Calculated properties

crystal  system  method  remark  result
P at the Σ3 (110) twist grain boundary in bcc Mo  one solute atom per 0.84 nm²  r²SCAN  this method missed its lab check  energy change on moving the solute from a substitutional site in bulk Mo to the most stable segregation site -0.43 eV
Cu at the coincidence interface of Mo(110) with TiN(001)  substituting for Mo 1.0 Å from the interface plane, one solute atom per 0.84 nm², matched at 12:10 surface cells, rotated by 26.2°, TiN strained by -1.9% and -4.1%  r²SCAN  not checked against measurements; an idealized interface, with no sites tried inside the TiN  E_seg relative to a substitutional site in bulk Mo (negative if bound) -0.50 eV
F segregant at the Ta-terminated Mo(110)/WC-type TaN(0001) coincidence interface  most stable interstitial site, one solute atom per 1.05 nm², matched at 15:14 surface cells, rotated by 0.4°, TaN strained by 1.4% and -0.7%  r²SCAN  not checked against measurements; an idealized interface, with no sites tried inside the TaN  E_seg relative to a substitutional site in bulk Mo (negative if bound) -1.91 eV
interfacial F in the Mo(110)/Si3N4(0001) coincidence interface (beta polymorph of Si3N4)  one solute atom per 1.05 nm², matched at 15:2 surface cells, rotated by 19.5°, Si3N4 strained by 3.6% and 1.5%  RPBE  not checked against measurements; an idealized interface, with no sites tried inside the Si3N4; a lower, rearranged form isn't counted  energy change on moving the solute from a substitutional site in bulk Mo to the most stable segregation site -4.16 eV
F at the coincidence boundary between Mo (110) and hexagonal wurtzite AlN (000-1) terminated by N  substituting for Mo 0.6 Å from the interface plane, one solute atom per 0.84 nm², matched at 6:5 surface cells, rotated by 19.5°, AlN strained by 1.4% and -0.6%  r²SCAN  not checked against measurements; an idealized interface, with no sites tried inside the AlN  E_seg relative to a substitutional site in bulk Mo (negative if bound) -3.16 eV